Simulation summary

Q: What does ωB97M-V/SMD//B3LYP-D4 give for the transition state in the aqueous cleavage of the Mo-O bond of MoO2(OH)-OMoO2OH (a cluster model of MoO3) by water (1 further explicit water, in pure water, hydrolysis; at this point: Mo-O breaks and 2 H transfers)?
A: The Mo-O Wiberg bond order (bond to the leaving group) is 0.13, the intrinsic atomic orbital charge on the central Mo is 1.94 e and the intrinsic atomic orbital charge on the leaving O is -0.74 e.